Simulation summary

| crystal | case | functional | remark | result |
|---|---|---|---|---|
| one H2 molecule on free-standing graphene with a divacancy whose 4 rim atoms are replaced by O | - | transition-state theory on HSE06-D3(BJ) on r2SCAN+rVV10 geometries | not checked against measurements; rough, by a factor of ten or more; no tunnelling | log10 of the permeation rate per pore in s⁻¹ from the gas at 1 bar and 25 °C -31.7; log10 of the permeation rate per pore in s⁻¹ from the gas at 1 bar and 400 °C -10.4 |
| a-SiO2 slab with 4.1 surface OH per nm² | RuO4 adsorbed, supercell area of 1.45 nm² | optB88-vdW//r2SCAN+rVV10 | not checked against measurements; one patch of a glass that a learned potential made; the slab has a lower form | molecular adsorption energy (negative if bound) -0.70 eV |
| the gas-phase ligand exchange TiBr4 + AlCl3 → TiBr3Cl + AlBrCl2 | - | ωB97X-D3(BJ) | - | length of the new titanium–chlorine bond in the first reaction product 2.15 Å; Ti–Cl Mayer bond order in the first product (new bond) 1.23; Hirshfeld partial charge on the Ti atom of the first product 0.33 e; new Al–Br bond length in the second product 2.22 Å; Mayer bond order of the second product's new aluminum–bromine bond 1.27; net charge on Al in the second product from Hirshfeld population analysis 0.51 e |
| Σ61 (954)[-111] symmetric tilt grain boundary in fcc Ir | - | r2SCAN + Landauer transport | this method missed its lab check; may not be converged | RA 0.595 fΩ m²; mean probability of electron backscattering at the interface 54.3 %; Landauer conductance divided by cross-sectional area 0.9125 ×10¹⁵ S/m² |
| amorphous oxide with a metal composition of In:Ga:Zn = 1:1:4 | O atom (bonded to 1 Ga and 2 Zn; to 1 In, 1 Ga and 2 Zn without the defect; 2.83 Å from the defect) at an O vacancy holding one H (charge -1; as H on metal; the missing O was bonded to 1 In and 2 Zn; nearest metals Zn at 1.9 Å, Zn at 1.9 Å, In at 2.5 Å, Zn at 3.0 Å and Ga at 3.1 Å) | HSE06 on r2SCAN geometries | such values missed their lab check; a learned potential made the glass; metals trap two of the electrons, and in HSE06 such forms are almost never as stable as charge +1; includes a lasting rearrangement of the glass | ¹⁷O quadrupole coupling C_Q (eQV_zz/h) 4.27 MHz |
| gas-phase dissociative electron attachment e⁻ + HfCl2(OMe)2 → HfCl2(OMe) + OCH3⁻ | - | r2SCAN-D4//ωB97X-D3(BJ) | not checked against measurements | thermochemical reaction threshold ΔE(0 K) 3.66 eV |
| amorphous HfO2 with a surface fluorine density of 6.7 nm⁻² | O atom (in ClMoO2; bonded to Mo, and to Hf of the surface; one of 2 alike) of reacted MoO2Cl2 (split into ClMoO2 (on Hf and O) and Cl (on Hf)), surface coverage 0.84 nm⁻² | HSE06 ΔSCF on r2SCAN+rVV10 geometries | not checked against measurements; one small patch, and a learned potential made the glass; the surface is metastable, as it has a lower form; other products may be lower | O 1s binding energy shift relative to O bonded to Mo in gas-phase MoO2Cl2 -1.27 eV |
| the Σ27 (552)[1-10] symmetric tilt grain boundary in CsCl-type RhAl | - | r2SCAN + Landauer transport | this method missed its lab check on pure metals' clean boundaries | RA 3.46 fΩ m²; mean probability of electron backscattering at the interface 59.2 %; Landauer conductance divided by cross-sectional area 0.1709 ×10¹⁵ S/m² |